DFT results

Crystal  Space group  Case  Functional  Remark  Result
non-crystalline In–Ga–Zn oxide with [In]:[Ga]:[Zn] = 10:1:1  -  In atom (bonded to 6 O; 3.67 Å from the defect) at interstitial H (charge -1; as a hydroxyl; nearest metals In at 2.6 Å, In at 2.6 Å, In at 2.8 Å, In at 2.9 Å and Zn at 2.9 Å)  r2SCAN  such values missed their lab check, which had only other elements; a learned potential made the glass; metals trap two of the electrons, and in HSE06 such forms are almost never as stable as charge +1; includes a lasting rearrangement of the glass; the sign means little, as η is near 1  quadrupole coupling C_Q of ¹¹⁵In -115 MHz; field-gradient asymmetry η 0.96
Si3Ge (P-4m2) with B on 0.521% of the Si sites (1.9×10²⁰ cm⁻³)  -  ordered alloy, periodic array of neutral dopants, site beside 4 Si, at the undoped r2SCAN lattice, site symmetry -42m, no spin-orbit coupling  TASK on r2SCAN geometries  not checked against measurements; another form is close in energy, and other methods may prefer it  number of free holes per dopant 1
non-crystalline In–Ga–Zn oxide with [In]:[Ga]:[Zn] = 1:2:1  -  O atom (bonded to 2 In, 1 Ga and 1 Zn; to 2 In and 1 Ga without the defect; 3.26 Å from the defect) at interstitial H (charge -1; as a hydroxyl; nearest metals In at 2.5 Å, Zn at 2.6 Å, In at 2.7 Å, In at 2.7 Å and Zn at 2.8 Å)  r2SCAN  such values missed their lab check; a learned potential made the glass; it may ionize in a larger cell; metals trap two of the electrons, and in HSE06 such forms are almost never as stable as charge +1; includes a lasting rearrangement of the glass  quadrupole coupling C_Q of ¹⁷O -1.88 MHz; field-gradient asymmetry η 0.79
Ni3Sn4  C2/m  Ni3Sn4-type structure, axes b < c < a, β = 105°, in tension along [001], other stresses relaxed  r2SCAN  -  stiffness of the softest long-wavelength acoustic wave (at 8.8% tensile strain) 8.9 GPa
the reaction CH3CH2CHC* → CH3CHCHC* + H* on Si/Ti-terminated C54-TiSi2(131) (axes a < b < c)  -  -  RPBE//rev-vdW-DF2  -  activation barrier from the adsorbed reactant 0.39 eV
an O vacancy near the interface of amorphous Al2O3 on ZnO(11-20)  -  0.8 Å into the amorphous Al2O3 from interface 2, at a site bonded to 2 Al + 1 Zn  HISS  one site in one model; a metastable level in HSE06; not converged with the cell's size; the same calculation in HSE06 missed its lab check  transition level above valence band of ZnO (+1/0) 2.94 eV
rhombohedral molybdenum disulfide  -  Ag interstitial  DD-RSH-CAM  a lower state may be missing; a less sure level; may be too deep; less sure for a partly filled d or f shell; this method missed its lab check  transition level above valence band (+1/0) 1.17 eV; transition level below conduction band (+1/0) 0.15 eV
single Y adatom on monolayer WSe2  -  -  transition-state theory on rev-vdW-DF2  the same calculation in r2SCAN+rVV10 missed its lab check on barriers; a closer site of lower spin may have been missed; assumes that the spin changes freely along the path; the prefactor is assumed, and may be tenfold off  rate per path of hopping in the easiest direction (25 °C) 110000 s⁻¹; rate per path of hopping in the easiest direction (100 °C) 4.9e+06 s⁻¹; rate per path of hopping in the easiest direction (250 °C) 4.1e+08 s⁻¹; rate per path of hopping in the easiest direction (400 °C) 5.1e+09 s⁻¹
diamond (carbon)  -  B interstitial, net spin 0 μB at charge -1 and 1 μB at charge -2, in a metastable form at charge -1  HSE06  the same atoms are lower as another defect  mass-weighted displacement ΔQ between the charge states (-1/-2) 0.76 amu^½ Å; largest displacement of an atom between the charge states (-1/-2) 0.10 Å
an O vacancy near the interface of SiO2 on Si0.5Ge0.5(001) strained to Si  -  0.4 Å into the amorphous SiO2 from interface 1, at a site bonded to 2 Si  HSE06  one site in one model; one charge is only metastable; this method missed its lab check; includes rebonding  vertical level above valence band of Si0.5Ge0.5 (charge +2 to +1) 0.33 eV; relaxation energy after the vertical transition (charge +2 to +1) 0.45 eV; mass-weighted displacement ΔQ between the charge states (+2/+1) 11.7 amu^½ Å
Al2O3/Si(001) interface  -  interstitial H (charge +1; 1.5 Å into the amorphous Al2O3 from the interface; nearest its centre are H at 0.0 Å, O at 1.0 Å and O at 1.8 Å) in a stack  PBEsol on HSE06 geometries  atoms' shifts narrowly missed their lab check; one small model of the interface  initial-state Si 2p binding-energy shift caused by the defect (one atom 3.6 Å from the defect's centre) 0.31 eV; initial-state O 1s binding-energy shift caused by the defect (one atom 3.6 Å from the defect's centre) 0.48 eV; initial-state O 1s binding-energy shift caused by the defect (one atom 3.7 Å from the defect's centre) 0.31 eV
CHCHN adsorbed on Al-terminated Ni2Al3(10-11)  -  -  RPBE//rev-vdW-DF2  the same calculation in rev-vdW-DF2 missed its lab check  formation energy (against CH4(g), NH3(g) and H2(g)) 2.37 eV